Simulation summary

H in an interstitial site at the interface between PtSi(110) and the Si(111) substrate, incorporated dose: 0.65x10^14 at/cm2
functional: r2SCAN
remark: another sort of site lies lower; an idealized interface; this method failed its lab check
dopant segregation energy (interface minus Si bulk): -1.59 eV
segregation energy from bulk PtSi: -1.35 eV
change in n-type Schottky barrier height (doped − undoped): 0.08 eV

Sn(100) on CeO2(110) (fluorite structure)
functional: r2SCAN+rVV10 with HSE06 band edges
n-type SBH: 0.87 eV

TeO2(110) on top of Ag2BaS2(0001)
functional: r2SCAN+rVV10
separation work: 0.37 J/m^2
minimum distance across the interface d_min: 2.47 Å
potential step due to the interface dipole: -0.35 eV

Pbcn W2C(101) on P63/mmc Er(0001)
functional: r2SCAN+rVV10
separation work: 4.22 J/m^2
minimum distance across the interface d_min: 2.38 Å
contact potential Vc: 1.11 eV

amorphous Ge0.8Ga0.2O1.9 on GaN
functional: r2SCAN with hybrid band edges
remark: a learned potential made the glass
hole barrier height: 2.062 eV

Sc5Pb3 deposited on GaSb(001)
functional: r2SCAN with HSE06 band edges
remark: this method failed its lab check
n-type SBH: 0.16 eV
p-type SBH: 0.38 eV

Os(0001) in contact with ZrO2(111) (baddeleyite structure)
functional: r2SCAN+rVV10
remark: this method failed a lab check: a work of adhesion's change between two substrates
ideal work of separation (W_sep): 1.57 J/m^2
work of adhesion (limited to the metal's work of cohesion): 1.57 J/m^2
contact angle (CA): 125 deg

P42/mnm CoF2(100) on P41212 TeO2(100)
functional: r2SCAN+rVV10 with HSE06 band edges
VBO (CoF2 − TeO2): -0.48 eV
CBO (CoF2 − TeO2): 0.36 eV

Fm-3m TiN(100) on P6/mmm LaGa2(10-12)
functional: r2SCAN+rVV10
separation work: 1.63 J/m^2
minimum distance across the interface d_min: 1.99 Å
contact potential Vc: -1.26 eV

Pmmn Cu3Al(100) on P-3m1 MgBe2N2(0001)
functional: r2SCAN+rVV10 with HSE06 band edges
remark: this method failed a lab check: a barrier's change between two metals on one substrate
n-type SBH: 3.67 eV
p-type SBH: 1.76 eV

Pnma YF3(010) on Fm-3m PbS(100)
functional: r2SCAN+rVV10
separation work: 0.31 J/m^2
minimum distance across the interface d_min: 2.83 Å
potential step due to the interface dipole: -0.20 eV

P4/mmm TiAlN2(001) [rock salt (100)] on R-3c InF3(01-12)
functional: r2SCAN+rVV10 with HSE06 band edges
remark: this method failed a lab check: a barrier's change between two metals on one substrate
n-type SBH: -0.08 eV
p-type SBH: 6.51 eV

amorphous Ta2Ti2O9/4H-SiC heterojunction
functional: r2SCAN
remark: a learned potential made the glass
volumetric mass density of the gate dielectric: 5.246 g cm⁻³
gate dielectric optical permittivity ε_opt: 4.205

cubic HfO2(110) on top of Na3OCl(110)
functional: r2SCAN+rVV10
separation work: 1.89 J/m^2
minimum distance across the interface d_min: 2.06 Å
potential step due to the interface dipole: 3.71 eV

Ir on CdSe(0001)
functional: r2SCAN
specific interface energy γi: 1.67 J/m^2

C substituting for Ge or Si at the interface of Ge grown on Si0.25Ge0.75(001), incorporated dose: 1.59x10^14 at/cm2
functional: r2SCAN
remark: the alloy is an ordered stand-in
energy difference ΔE for Ge-site substitution in the first Si0.25Ge0.75 atomic layer, measured from the main interface site: 0.00 eV
energy change on moving the impurity from the main interface site to a substitutional site in the germanium interior: 0.13 eV

GeAsSe(001)/t-HfO2(001) interface
functional: r2SCAN+rVV10 with HSE06 band edges
VBO (GeAsSe − HfO2): 2.19 eV
CBO (GeAsSe − HfO2): -1.84 eV

CaAl4O7(100) on top of BaGeO3(001)
functional: r2SCAN+rVV10
separation work: 1.12 J/m^2
minimum distance across the interface d_min: 1.82 Å
potential step due to the interface dipole: 1.09 eV

OsB2 deposited on α-Ga2O3(11-20)
functional: r2SCAN
specific interface energy γi: 2.03 J/m^2

CdS0.5Se0.125Te0.375/CdSe on Hg0.25Zn0.75Te(001)
functional: HSE06 + spin-orbit coupling
CBO (CdSe − CdS0.5Se0.125Te0.375): -0.222 eV
VBO (CdS0.5Se0.125Te0.375 − CdSe): 0.263 eV
computed energy gap of CdS0.5Se0.125Te0.375: 1.288 eV
computed energy gap of CdSe: 1.328 eV

amorphous ZrO2 with a largely disordered CdMg overlayer, interfacial oxygen 7 nm⁻²
functional: r2SCAN
remark: a learned potential made the glass; this method failed its lab check
EWF: 4.031 eV

Pbcn MgNb2O6(110) on I41/a CaZnF4(001)
functional: r2SCAN+rVV10
separation work: 1.15 J/m^2
minimum distance across the interface d_min: 1.93 Å
potential step due to the interface dipole: -0.23 eV

bilayer with WSTe on top of MoSSe
functional: r2SCAN+rVV10 with HSE06 band edges
CBO (WSTe − MoSSe): 0.604 eV

CoPt(100)/Y3GaO6(110)
functional: r2SCAN+rVV10 with HSE06 band edges
remark: this method failed a lab check: a barrier's change between two metals on one substrate
n-type SBH: 2.50 eV
p-type SBH: 2.94 eV